First-principles data

crystal  case  theory  remark  result
β-phase Si₃N₄ (0001) surface functionalized with NH₂ at 6.0 groups/nm² and NH at 6.0 groups/nm²  etch step (*N)SnF3 + HF(g) → *NH + SnF4(g) (HF breaking the last Sn-N back bond; once the site has reacted with 2 HF; Sn in place of the reacting Si atom; the site also has a dative bond to *NH; the site also has a dative bond to *NH2), cell area 1.50 nm²  HSE06-D3(BJ)//r2SCAN+rVV10  r2SCAN+rVV10 missed its lab check on barriers  activation energy from the adsorbed state 1.31 eV; relative TS energy (separated reactants = 0) 0.60 eV; activation energy of the reverse reaction starting from the adsorbed products 1.78 eV; overall Ea (max. rise from any state to a later one, incl. desorption) 2.64 eV
P21/m AuAl(010) with one adsorbed F atom per cell  160 Å² surface cell, cell with β = 92°  PBEsol + Boltzmann transport  the same calculation in r2SCAN missed its lab check on pure metals; a wider cell would probably scatter more  fraction of drift momentum lost in surface scattering, 1 - p (0 if specular) 0.270; one surface's contribution to (ρ − ρ0)d in a thick film, averaged over all current directions 5.42 μΩ cm nm; one surface's contribution to (ρ − ρ0)d in a thick film with current along [100] 7.22 μΩ cm nm; added resistivity times thickness per surface of a thick film (current perpendicular to [100]) 3.63 μΩ cm nm; diffuse surface scattering cross section per defect 7.6 Å²; defect contribution to resistivity times film thickness, relative to the clean surface and normalized to 1 defect/nm² 1.52 μΩ cm nm
elementary step SiCl₃OH* + * → SiCl₂OH* + Cl* on tetragonal WSi₂(112) with Si termination  -  r2SCAN+rVV10//rev-vdW-DF2  not checked against measurements  ΔrE for separately adsorbed species -1.44 eV
low-density non-crystalline InGaZnO₄ (mass density 4.75 g/cm³)  Zn atom (bonded to 4 O; 2.47 Å from the defect) at an O vacancy holding two H (charge +2; as one H on metal and a hydroxyl; the missing O was bonded to 2 In and 1 Ga; nearest metals Ga at 1.7 Å, In at 2.0 Å, In at 2.3 Å, In at 3.6 Å and Zn at 4.6 Å)  HSE06 on r2SCAN geometries  such values missed their lab check; a learned potential made the glass  ⁶⁷Zn quadrupole coupling constant (C_Q) 29.6 MHz
gas-phase dissociative electron attachment e⁻ + BCl3(NCMe) → BCl2(NCMe) + Cl⁻  NCMe: acetonitrile  ωB97M-V//ωB97X-D3(BJ)  not checked against measurements  thermochemical threshold Eth(0 K) 0.10 eV
ZnMe2 adsorbed on hydroxylated monoclinic ZrO2(-111), with 4.5 bridging OH per nm²  molecularly adsorbed at 0.75 per nm²  r2SCAN+rVV10  not checked against measurements; a bond of the surface opens  electronic adsorption energy ΔE_ads, exothermic negative -1.35 eV
amorphous Ga-Zn oxide (Ga:Zn = 5:1)  H atom (neighbours Ga at 1.59 Å (which has 3 O), Ga at 1.86 Å (3 O); nearest O at 2.35 and 2.47 Å) at an O vacancy holding one H (charge 0; as H on metal; the missing O was bonded to 3 Ga; nearest metals Ga at 1.8 Å, Ga at 1.9 Å, Ga at 2.3 Å, Ga at 2.9 Å and Ga at 3.3 Å)  DFT-r2SCAN  a learned potential made the glass; this form is never the stable one in HSE06  s-projected atomic spin population (PAW sphere) 0.000 electrons
C₂H₂* + O* → CHC* + OH* on Ru(0001)  -  harmonic transition-state theory on optB88-vdW//rev-vdW-DF2  the same calculation in rev-vdW-DF2 missed its lab check on barriers  log10 k_fwd (s⁻¹ per site, unit coverages) at 200 °C -5.2; log10 k_fwd (s⁻¹ per site, unit coverages) at 300 °C -1.9; log10 k_fwd (s⁻¹ per site, unit coverages) at 400 °C 0.4; log10 of the reverse rate constant in s⁻¹ at 300 °C, per site at unit coverages 3.4
4H-carborundum  K_C center, substitutional site 2b, coordination number 4 with Si ligands, mean bond length at the site 1.88 Å  DFT-HSE06  a lower state may be missing; a charge may not be stable; the host's gap may be too narrow  trap level Et − Ev (+4/+3) 1.02 eV; trap depth Ec − Et (+4/+3) 2.11 eV; trap level Et − Ev (+3/+2) 1.15 eV; trap depth Ec − Et (+3/+2) 1.99 eV
2H-tungsten(IV) selenide  Au_W center  DFT-HSE06  spin-orbit coupling matters here, and is left out; less sure for a partly filled d or f shell; a charge may not be stable  trap level Et − Ev (−1/−2) 1.32 eV; trap depth Ec − Et (−1/−2) 0.19 eV
am-Ga₂O₃  Ga atom (bonded to 5 O; 4.00 Å from the defect) at interstitial H (charge -1; as H on metal; nearest metals Ga at 1.6 Å, Ga at 2.5 Å, Ga at 2.6 Å, Ga at 2.8 Å and Ga at 3.7 Å)  LAK on r2SCAN geometries  such values missed their lab check; a learned potential made the glass; usually not the lowest form at this charge; includes a lasting rearrangement of the glass  quadrupole interaction constant C_Q of the ⁷¹Ga nucleus 18.4 MHz
pair of neutral Na and Ge atoms in vacuum  lowest-energy electronic state found  scalar-relativistic r2SCAN  -  HOMO level at 1 Å separation -3.84 eV; HOMO level at 1.1 Å separation -3.72 eV; HOMO level at 1.2 Å separation -3.61 eV; HOMO level at 1.3 Å separation -3.90 eV; HOMO level at 1.4 Å separation -3.89 eV; HOMO level at 1.5 Å separation -3.90 eV
amorphous ternary oxide containing gallium and zinc in a mole ratio of 1 to 2  Zn atom (with a share of the trapped electrons; neighbours O at 1.96 and 2.01 Å; nearest metal Zn at 2.45 Å; 1.54 Å from the defect) at an O vacancy holding one H (charge -1; as H on metal; the missing O was bonded to 1 Ga and 3 Zn; nearest metals Zn at 1.5 Å, Zn at 1.6 Å, Zn at 1.8 Å, Zn at 2.0 Å and Zn at 3.3 Å)  r2SCAN ΔSCF  not checked against measurements; a learned potential made the glass; metals trap two of the electrons, and in HSE06 such forms are almost never as stable as charge +1; without the cell's charged background, about 0.2 eV higher per unit of positive charge  ΔEB(Zn 2p) with respect to the pristine-film Zn average 0.53 eV
clean tungsten (110) surface  reaction Mo(NtBu)2(NMe2)2 → Mo(NtBu)(NMe2)2* + NtBu* (Mo(NtBu)2(NMe2)2 = bis(tert-butylimido)bis(dimethylamido)molybdenum) at a full inhibitor layer of butanal (bound by butanal → C4H7O* + ½ H2; 4.0 per nm²), 1.48 nm² surface unit cell, gas-phase pressure of 10 Pa  transition-state theory on r2SCAN+rVV10  not checked against measurements; from a constrained structure, not a true saddle; its electronic state is in doubt; the final products' energy is unknown; with estimated vibrations  log10(r_net / s⁻¹) per site at 150 °C, competing reactions neglected -77.9; log10(r_net / s⁻¹) per site at 250 °C, competing reactions neglected -64.3; log10(r_net / s⁻¹) per site at 350 °C, competing reactions neglected -55.0
orthorhombic (Pca2_1) Hf₀.₅Zr₀.₅O₂(001) ferroelectric capacitor with Mo(110) electrodes at zero bias  8 cation planes thick, ordered alloy, bcc Mo strained to fit the film, abrupt single-domain model, polarization counted from cubic fluorite, with Nb in place of all the outermost cations and 1/2 O added for each outermost cation at its top interface, polarized away from the top interface  LDA on r2SCAN+rVV10 geometries  not checked against measurements  top-contact Schottky barrier for electrons minus that of the stoichiometric contact 0.44 eV
clean platinum (111) surface  MoO2Cl2 adsorbed on a full inhibitor layer of acetylacetone (enol) (bound by Hacac → C5H7O2* + ½ H2; 2.4 per nm²), less one molecule per cell,, surface cell area 1.67 nm²  r2SCAN+rVV10  not checked against measurements  molecular ΔE_ads (negative for binding) -1.93 eV